Ru(0001) fully covered with fcc-site H, C atom (bonded to 2 N, and to Ru of the surface) of intact adsorbed 1,3-dimethylimidazol-2-ylidene, coverage 0.99 per nm² / RPBE ΔSCF on r²SCAN+rVV10 geometries (remark: its lab check passed, but had no case like this; at best metastable, as a reacted form is lower) / C 1s core-level binding energy relative to E_F (calibrated against one experimental peak): 285.94 eV
bare copper(111), reaction Hf(NMe2)4 → C8H23HfN4* + H* (by C-H scission; Hf(NMe2)4 = tetrakis(dimethylamido)hafnium) at a full inhibitor layer of methanethiol (bound by MeSH → CH3S* + ½ H2; 6.1 per nm²), less one molecule per cell,, 1.48 nm² cell, gas at 10 Pa / transition-state theory on r²SCAN+rVV10 (remark: not checked against measurements; a product has no bond to the surface, and might desorb; assumes that the H is carried off; the inhibitors move aside, over an unknown barrier; with estimated vibrations) / log10 of the net turnover frequency in s⁻¹ at 150 °C, neglecting competing reactions: -7.2 / log10 of the net turnover frequency in s⁻¹ at 250 °C, neglecting competing reactions: -6.8 / log10 of the net turnover frequency in s⁻¹ at 350 °C, neglecting competing reactions: -6.6
Pd2B in Pnnm / RPBE + Boltzmann transport (remark: the same calculation in r2SCAN missed its lab check) / ρ_ph along the a axis at 673 K: 25.5 μΩ-cm / ρ_b(673 K), phonon-limited: 19.1 μΩ-cm / ρ_ph along the c axis at 673 K: 55.5 μΩ-cm / directionally averaged electron-phonon resistivity at 673 K: 27.4 μΩ-cm
boron-doped amorphous silica (4 B per 15 Si, Si30B8O72 supercell), reaction B-O + NH3 → B-NH2 + H-O of one molecule with one B-O bond, mean over 3 typical bonds / rev-vdW-DF2 on r²SCAN+rVV10 geometries (remark: the same calculation in r2SCAN+rVV10 missed its lab check on reaction energies; the glass is a bond-switching model) / energy of the product minus that of the free molecule plus the empty glass: 0.23 eV